r2SCAN+rVV10//rev-vdW-DF2 predicts that adsorbed Co(CH2CHCH2)(CO)3 splitting into adsorbed Co(CO)3 and adsorbed CH2CHCH2 on the Si-terminated (111) facet of CoSi2, precovered with 5.4 CH3 nm⁻² (1.49 nm² of surface per periodic cell) (remark: the same calculation in rev-vdW-DF2 missed its lab check on clean surfaces' barriers; the surface itself rearranges; the barrier may be far too high, as the path may not begin at the reactant's lowest pose; a lower path may have been missed) has an activation energy from the adsorbed reactant of 2.12 eV.

LAK on r2SCAN geometries predicts that an In atom (with a share of the trapped electrons; neighbours O at 2.16, 2.25, 2.25 and 2.27 Å; nearest metal In at 2.86 Å; 1.89 Å from the defect) at an O vacancy holding one H (charge -1; as H on metal; the missing O was bonded to 3 In and 1 Ga; nearest metals In at 1.9 Å, Ga at 2.1 Å, In at 2.1 Å, In at 2.6 Å and In at 3.3 Å) in amorphous oxide of In and Ga in the atomic ratio 2:1 (remark: such values missed their lab check, which had only other elements; a learned potential made the glass; the structure isn't a minimum in HSE06; it may ionize in a larger cell; metals trap two of the electrons, and in HSE06 such forms are almost never as stable as charge +1) has a ¹¹⁵In quadrupolar coupling constant C_Q of 132 MHz and an electric field gradient asymmetry parameter of 0.77.

r²SCAN gives a Zn atom (bonded to 4 O and 1 H; to 4 O without the defect; 1.79 Å from the defect) at interstitial H (charge -1; as H on metal; nearest metals Zn at 1.7 Å, Zn at 1.8 Å, Zn at 2.3 Å, Zn at 2.4 Å and Zn at 2.7 Å) in amorphous oxide of Ga and Zn in the atomic ratio 1:1 (remark: such values missed their lab check; a learned potential made the glass; usually not the lowest form at this charge; includes a lasting rearrangement of the glass) a C_Q(⁶⁷Zn) of 15.2 MHz and an electric field gradient asymmetry parameter of 0.80.

optB88-vdW//rev-vdW-DF2 predicts that the reaction CH3CH2I* → CH2CH2I* + H* on Mo(110) precovered with 3.6 PF3 per nm² (1.12 nm² cell) (remark: not checked against measurements) has a ΔE_r (each adsorbed species calculated separately) of -0.25 eV.

DD-r2SCAN predicts that a magnesium atom occupying a silicon lattice site paired with a hydrogen interstitial defect (Mg_Si–H_i) in beta-silicon nitride (spin magnetic moments of 1 and 0 μB in charge states -2 and -3, respectively) (remark: one charge is never the lowest (negative U); it has rearranged away from the named sites; the pair isn't bound at some charges) has a mass-weighted displacement ΔQ between charge states -2 and -3 of 3.06 amu^½ Å and a largest atomic displacement between the -2 and -3 charge states of 0.74 Å.

r2SCAN + transition-state theory gives interstitial H in amorphous Sn-Zn-O with an Sn/Zn atomic ratio of 1/1 (sample-averaged value) (remark: a learned potential made the glass; the activation energy is too high, to judge by measurements on In-Ga-Zn oxides) a log10 of the defect diffusion coefficient in cm²/s for charge state +1 at 100 °C of -17.0, a log10 of the defect diffusion coefficient in cm²/s for charge state +1 at 200 °C of -13.8, a log10 of the defect diffusion coefficient in cm²/s for charge state +1 at 300 °C of -11.7 and a log10 of the defect diffusion coefficient in cm²/s for charge state +1 at 400 °C of -10.3.

harmonic transition-state theory on rev-vdW-DF2 predicts that decomposition of adsorbed Ru(CO)5 to adsorbed Ru(CO)4 and adsorbed CO on Ru(0001) with 7.5 preadsorbed H atoms per nm² (1.59 nm² of surface per periodic cell) (remark: this method missed its lab check on clean surfaces' barriers; a ligand is bound by another atom than usual; it may split as it lands; may be too fast, as any rise to the separated fragments isn't counted) has a decadic logarithm of the forward rate coefficient in s⁻¹ at 200 °C of 10.7, a decadic logarithm of the forward rate coefficient in s⁻¹ at 300 °C of 11.1 and a decadic logarithm of the forward rate coefficient in s⁻¹ at 400 °C of 11.3.

ωB97X-D3(BJ) gives the Hf(C2H5)Cl3 + Zn(C2H5)2 → Hf(C2H5)2Cl2 + Zn(C2H5)Cl ligand-exchange transition state in the gas phase (reaction path with 2S+1 = 1) a Zn-Cl distance (forming bond) of 2.33 Å and a Mayer's bond order for the nascent zinc-chlorine bond of 0.57.